CsHgCl [P4/nmm] | hybrid DFT (HSE06) | formation energy from the elements -1.32 eV per atom
rock-salt lanthanum antimonide | DFT (r2SCAN) | net magnetic moment μ 0.00 μB per atom
ThAlB [P63/mmc] | r²SCAN+rVV10 | net magnetic moment μ 0.00 μB per atom
MgZnSi2O6 [C2/c] | DFT (r2SCAN) | electron DOS mass 0.40 m_e | lightest principal electron mass 0.40 m_e | maximum directional electron effective mass 0.42 m_e | CB to CB+1 separation ΔE at the CBM k-point 3.43 eV | hole DOS mass 5.09 m_e | hole effective mass in the lightest direction 1.60 m_e
BaSiH6 [R-3m], temperature: 600, doping: 21 | a relaxation time of 10 fs in r²SCAN with spin-orbit coupling | maximum n-type power factor at 600 K (τ = 10 fs) 8.0 μW/(cm K²) | peak thermoelectric power factor (PF) for holes at 600 K with a constant relaxation time of 10 fs 33.3 μW/(cm K²)
Mg5CdTe2O12 [P1] | DFT (r2SCAN) | electron DOS mass 0.39 m_e | lightest principal electron mass 0.38 m_e | maximum directional electron effective mass 0.42 m_e | CB to CB+1 separation ΔE at the CBM k-point 1.90 eV | hole DOS mass 5.82 m_e | hole effective mass in the lightest direction 3.37 m_e
LaCd2SbO6 [Pc] | r²SCAN, averaged at 300 K | average hole effective mass 4.35 m_e
Ca2LaHF6 [I4/mmm] | DFT (r2SCAN) | crystal density 4.31 g/cm³ | cohesive energy of the solid 5.36 eV per atom